First-principles data

We ran DFT-r2SCAN on the Pd-Ga compound Pd₂Ga (Pnma, #62) and found that its EFG V_zz (Ga) is 5.09 ×10²¹ V/m², its quadrupole asymmetry parameter for gallium is 0.09, its magnitude of e²qQ/h at the Ga site is 21.0 MHz and its highest Ga NQR frequency is 10.5 MHz.
When the hafnium vanadium oxide HfV₂O₆ (C2/m, #12) is calculated with r²SCAN+U, the EFG V_zz (Hf) is 26.5 ×10²¹ V/m², the quadrupole asymmetry parameter for hafnium is 0.66, the magnitude of e²qQ/h at the Hf site is 2159 MHz, the highest Hf NQR frequency is 442 MHz, the EFG V_zz (V) is 8.50 ×10²¹ V/m² and the quadrupole asymmetry parameter for vanadium is 0.02.
We ran DFT-r2SCAN on the Sr-Pd-Au-Al compound Sr₂PdAuAl₄ (Amm2, #38) and found that its EFG V_zz (Pd) is 5.47 ×10²¹ V/m², its quadrupole asymmetry parameter for palladium is 0.27, its magnitude of e²qQ/h at the Pd site is 87.3 MHz and its highest Pd NQR frequency is 25.8 MHz.
When the cesium beryllium hafnium telluride Cs₂BeHfTe₄ (Fddd, #70) is calculated with r²SCAN+rVV10, the EFG V_zz (Cs) is 4.16 ×10²¹ V/m², the quadrupole asymmetry parameter for cesium is 0.67, the magnitude of e²qQ/h at the Cs site is 0.345 MHz, the highest Cs NQR frequency is 0.070 MHz, the EFG V_zz (Be) is -0.066 ×10²¹ V/m² and the quadrupole asymmetry parameter for beryllium is 0.19.